DFT results

| formula | symmetry | case | method | ΔEf [eV] |
|---|---|---|---|---|
| GaTiZn | #187 | neutral Ga-on-Zn antisite defect (GaZn), vs. pure elements, 36 atoms/cell | r²SCAN | -0.11 |